Calculated properties

DFT-PBEsol predicts that a barium atom occupying a niobium lattice site (Ba_Nb) in NbO [No. 221] (1 of 12 replaced) has an electronic density of states near the Fermi level (within about 0.4 eV) of 0.372 states/eV per atom.
AM05 gives Ru substituting for Ir in ZrTaIr2 [P4/mmm] (1 in 16) an electronic density of states near the Fermi level (within about 0.4 eV) of 0.731 states/eV per atom.
DFT-HSE06 gives a zirconium atom occupying a niobium lattice site (Zr_Nb) (next to 2 Al and 12 Nb) in Nb₈Al [No. 69] (3.12% Zr-doped) an electronic density of states near the Fermi level (within about 0.4 eV) of 0.829 states/eV per atom.
DFT (LDA) predicts that Y8SiSe3S4 [R-3m] has an electronic density of states near the Fermi level (within about 0.4 eV) of 0.371 states/eV per atom.
r2SCAN+SOC predicts that Nb₈Cu [No. 69] has an electronic density of states near the Fermi level (within about 0.4 eV) of 1.020 states/eV per atom.
N12 predicts that neutral antisite gallium on the lanthanum sublattice (Ga_La) in LaZr₂Ga₂ [No. 139] (25-atom simulation cell) has an electronic density of states near the Fermi level (within about 0.4 eV) of 1.158 states/eV per atom.
optB88-vdW predicts that a selenium atom occupying a sulfur lattice site (Se_S) in V₂CS₂ [No. 166] (1 of 14 replaced) has an electronic density of states near the Fermi level (within about 0.4 eV) of 0.383 states/eV per atom.
DFT (LDA) predicts that ordered Mg₁.₇₅Cd₀.₂₅Rh [No. 5] (intermediate defect pair) has an electronic density of states near the Fermi level (within about 0.4 eV) of 0.404 states/eV per atom.